First-principles data

When zirconium mononitride (Fm-3m) (under [111] uniaxial tensile stress) is calculated with RPBE (remark: past the first instability in r2SCAN), the true stress in tension at 20% strain is 55.1 GPa, the true stress in tension at 22.5% strain is 60.5 GPa, the true stress in tension at 25% strain is 65.4 GPa, the true stress in tension at 27.5% strain is 69.6 GPa, the true stress in tension at 30% strain is 73.4 GPa and the true stress in tension at 32.5% strain is 76.6 GPa.
When an ordered alloy with Ni on 1 of 16 Ru sites in Ru (P63/mmc) (neutral Ru15Ni cell of symmetry P-6m2, in tension along [0001], other stresses relaxed) is calculated with PBEsol, the true stress in tension at 11.2% strain is 39.8 GPa, the true stress in tension at 12.5% strain is 39.6 GPa, the true stress in tension at 15% strain is 39.0 GPa and the true stress in tension at 17.5% strain is 38.3 GPa.
When vanadium disilicide (P6222) (C40, tension ∥ [10-10], all other σij = 0) is calculated with RPBE, the true stress in tension at 15% strain is 23.5 GPa, the true stress in tension at 17.5% strain is 23.3 GPa and the true stress in tension at 20% strain is 21.8 GPa.
When stannic oxide (P42/mnm) (rutile-type, pulled along [001] with all other stress components at zero) is calculated with RPBE, the true stress in tension at 1% strain is 2.61 GPa, the true stress in tension at 2.5% strain is 6.20 GPa, the true stress in tension at 5% strain is 11.4 GPa, the true stress in tension at 7.5% strain is 15.6 GPa, the true stress in tension at 10% strain is 19.0 GPa and the true stress in tension at 12.5% strain is 21.8 GPa.
When an ordered alloy with Cd substituting for 1 of 8 In atoms in indium(III) phosphide (F-43m) (neutral In7CdP8 supercell, space group F-43m, uniaxial tension along [111], all other stress components relaxed) is calculated with RPBE, the true stress in tension at 1% strain is 0.78 GPa, the true stress in tension at 2.5% strain is 1.94 GPa, the true stress in tension at 5% strain is 3.88 GPa, the true stress in tension at 7.5% strain is 5.73 GPa, the true stress in tension at 10% strain is 7.38 GPa and the true stress in tension at 12.5% strain is 8.64 GPa.
When MoS2 (P63/mmc) (2H polytype, in tension along [10-10], other stresses relaxed) is calculated with rev-vdW-DF2, the true stress in tension at 1% strain is 2.02 GPa, the true stress in tension at 2.5% strain is 4.82 GPa, the true stress in tension at 5% strain is 9.02 GPa, the true stress in tension at 7.5% strain is 12.6 GPa, the true stress in tension at 10% strain is 15.7 GPa and the true stress in tension at 12.5% strain is 18.3 GPa.
We ran r2SCAN on an ordered alloy with Rh on 1 of 16 W sites in W (Im-3m) (neutral W15Rh cell of symmetry Pm-3m, in tension along [100], other stresses relaxed) and found that its true stress in tension at 1% strain is 3.78 GPa, its true stress in tension at 2.5% strain is 8.90 GPa, its true stress in tension at 5% strain is 15.9 GPa, its true stress in tension at 7.5% strain is 21.2 GPa, its true stress in tension at 10% strain is 24.3 GPa and its true stress in tension at 12.5% strain is 25.7 GPa.
When iron monoaluminide (Pm-3m) (under [111] uniaxial tensile stress) is calculated with PBEsol (remark: past the first instability in r2SCAN), the true stress in tension at 17.5% strain is 29.4 GPa, the true stress in tension at 20% strain is 29.8 GPa, the true stress in tension at 22.5% strain is 30.0 GPa, the true stress in tension at 25% strain is 30.0 GPa, the true stress in tension at 27.5% strain is 29.8 GPa and the true stress in tension at 30% strain is 29.4 GPa.
When an ordered alloy with Si on 1 of 32 Ge sites in Ge (Fd-3m) (neutral Ge31Si cell of symmetry I-43m, in tension along [111], other stresses relaxed) is calculated with PBEsol, the true stress in tension at 15% strain is 13.6 GPa, the true stress in tension at 17.5% strain is 13.9 GPa, the true stress in tension at 20% strain is 13.7 GPa, the true stress in tension at 22.5% strain is 13.5 GPa and the true stress in tension at 25% strain is 11.5 GPa.
When niobium mononitride (Fm-3m) (stretched along [100] with all other stress components relaxed to a constant 8 GPa hydrostatic pressure, stress and strain in excess of their hydrostatic values) is calculated with r2SCAN (remark: in r2SCAN the structure is unstable, or nearly so, even before it's strained), the true stress in tension at 15% strain is 35.8 GPa and the true stress in tension at 17.5% strain is 34.9 GPa.
We ran RPBE on platinum dialuminide (Fm-3m) (fluorite structure, uniaxial tension along [221], all other stress components relaxed) (remark: past the first instability in r2SCAN) and found that its true stress in tension at 27.5% strain is 16.6 GPa, its true stress in tension at 30% strain is 16.5 GPa and its true stress in tension at 32.5% strain is 15.7 GPa.
We ran PBEsol on silicon carbide (F-43m) (tensile axis [100], superimposed isotropic tension held at 2 GPa, remaining stresses relaxed, with the hydrostatically expanded crystal as the stress and strain reference) and found that its true stress in tension at 1% strain is 3.21 GPa, its true stress in tension at 2.5% strain is 8.19 GPa, its true stress in tension at 5% strain is 16.9 GPa, its true stress in tension at 7.5% strain is 25.8 GPa, its true stress in tension at 10% strain is 34.8 GPa and its true stress in tension at 12.5% strain is 43.6 GPa.